Computed values

r²SCAN gives MnFe3PtNi3 (Imm2) (-1% biaxial strain in the (001) plane) a maximum first-shell Fe–neighbour separation r_max of 2.632 Å and a relative change in the (001) interplanar spacing of 1.147 %. PBEsol predicts that Cu3Fe2Co (Pm) (at 6 GPa) has a maximum first-shell Fe–neighbour separation r_max of 2.544 Å and a relative change in volume ΔV/V0 of -3.194 %. r²SCAN gives HFeOSe (Pm) (-2% biaxial strain in the (010) plane) a maximum first-shell Fe–neighbour separation r_max of 2.042 Å and a relative change in the (010) interplanar spacing of 1.106 %. r²SCAN gives Fe2CoAl2Ga2 (Fmmm) (-4.5% biaxial strain in the (001) plane) a maximum first-shell Fe–neighbour separation r_max of 2.451 Å and a relative change in the (001) interplanar spacing of 2.589 %. r²SCAN gives Ti4Ru2Fe4Ir2Zn3Ga (Fmm2) (at 2 GPa) (remark: doubtful) a maximum first-shell Fe–neighbour separation r_max of 2.641 Å and a relative change in volume ΔV/V0 of -1.196 %. PBEsol predicts that FeMnPtPd2Ni3 (Pm) (at 1.5 GPa) has a maximum first-shell Fe–neighbour separation r_max of 2.716 Å and a relative change in volume ΔV/V0 of -0.650 %. r²SCAN predicts that Fe11Si (Cmmm) (at 9 GPa) has a maximum first-shell Fe–neighbour separation r_max of 2.447 Å and a relative change in volume ΔV/V0 of -4.411 %. PBEsol gives MnFe5Ga4 (P4/mmm) (+3.38% shear strain between [100] and [001]) (remark: doubtful) a maximum first-shell Fe–neighbour separation r_max of 2.933 Å. PBEsol predicts that Fe3PtNi2 (Cmmm) has a maximum first-shell Fe–neighbour separation r_max of 2.587 Å. PBEsol predicts that Fe5RuPd4 (Cmmm) has a maximum first-shell Fe–neighbour separation r_max of 2.703 Å. PBEsol predicts that Fe3Cu5 (P2/m) (at 4 GPa) (remark: doubtful) has a maximum first-shell Fe–neighbour separation r_max of 2.575 Å and a relative change in volume ΔV/V0 of -2.221 %. PBEsol gives MnFeCo3PtNi2 (P2/m) (+3.6% biaxial strain in the (001) plane) a maximum first-shell Fe–neighbour separation r_max of 2.623 Å and a relative change in the (001) interplanar spacing of -2.094 %. r²SCAN predicts that WFeB2 (Pnma) has a maximum first-shell Fe–neighbour separation r_max of 2.063 Å. PBEsol gives Fe3CoPtNi7 (Pmmm) a maximum first-shell Fe–neighbour separation r_max of 2.569 Å. r²SCAN predicts that Ti12FeCo3 (C2/m) (-2% biaxial strain in the (001) plane) has a maximum first-shell Fe–neighbour separation r_max of 2.727 Å and a relative change in the (001) interplanar spacing of 1.903 %. PBEsol predicts that Fe3CoPt2Ni2 (Pmmm) (+1.5% uniaxial strain along [100]) has a maximum first-shell Fe–neighbour separation r_max of 2.603 Å and an average strain perpendicular to the loading direction of -0.539 %. PBEsol gives CaFeSi2 (Cmcm) (at 7.5 GPa) a maximum first-shell Fe–neighbour separation r_max of 2.302 Å and a relative change in volume ΔV/V0 of -6.795 %. PBEsol predicts that Fe2Pd2Ni5 (C2/m) (+3% biaxial strain in the (010) plane) has a maximum first-shell Fe–neighbour separation r_max of 2.723 Å and a relative change in the (010) interplanar spacing of -4.024 %. HSE06 predicts that FeSi2 (Cmce) (at 6 GPa) has a maximum first-shell Fe–neighbour separation r_max of 2.389 Å and a relative change in volume ΔV/V0 of -2.731 %. r²SCAN gives MnFeCo3Ni3 (Cccm) (+1% biaxial strain in the (001) plane) a maximum first-shell Fe–neighbour separation r_max of 2.521 Å and a relative change in the (001) interplanar spacing of -1.539 %. r²SCAN predicts that Rh2O3(II)-type Fe2O3 has a maximum first-shell Fe–neighbour separation r_max of 2.160 Å. PBEsol gives Y2FeC (Immm) (+0.5% biaxial strain in the (001) plane) a maximum first-shell Fe–neighbour separation r_max of 1.825 Å and a relative change in the (001) interplanar spacing of -0.554 %. r²SCAN predicts that Fe14CoCd (Cmmm) (+2.4% biaxial strain in the (001) plane) has a maximum first-shell Fe–neighbour separation r_max of 3.161 Å and a relative change in the (001) interplanar spacing of -1.833 %. PBEsol gives PrFeSiGe (Amm2) a maximum first-shell Fe–neighbour separation r_max of 2.319 Å. PBEsol predicts that Fe2Sb3 (R-3c) (+1.5% biaxial strain in the (0001) plane) (remark: doubtful) has a maximum first-shell Fe–neighbour separation r_max of 2.570 Å. r²SCAN gives beta-BiFeO3 (Pnma) (at 4 GPa) (remark: not the ground state) a maximum first-shell Fe–neighbour separation r_max of 2.036 Å and a relative change in volume ΔV/V0 of -2.106 %. PBEsol predicts that Fe3PtNi4 (C2/m) (-4.5% biaxial strain in the (010) plane) has a maximum first-shell Fe–neighbour separation r_max of 2.574 Å and a relative change in the (010) interplanar spacing of 5.745 %. r²SCAN predicts that Fe3O4 (Cmcm) (at 5 GPa) (remark: not the ground state) has a maximum first-shell Fe–neighbour separation r_max of 2.133 Å and a relative change in volume ΔV/V0 of -2.184 %. PBEsol predicts that MnFe3Co2Ni2 (Amm2) (at 10 GPa) has a maximum first-shell Fe–neighbour separation r_max of 2.456 Å and a relative change in volume ΔV/V0 of -4.411 %. PBEsol predicts that Ti7Fe4Co2 (C2/m) (at 6 GPa) has a maximum first-shell Fe–neighbour separation r_max of 2.889 Å and a relative change in volume ΔV/V0 of -3.352 %. PBEsol gives Sc6FeAg2 (Amm2) (+0.8% biaxial strain in the (010) plane) a maximum first-shell Fe–neighbour separation r_max of 2.821 Å and a relative change in the (010) interplanar spacing of -1.135 %. PBEsol gives TiMnFePt (Pmmm) (+2.4% uniaxial strain along [001]) a maximum first-shell Fe–neighbour separation r_max of 2.826 Å and an average strain perpendicular to the loading direction of -0.806 %.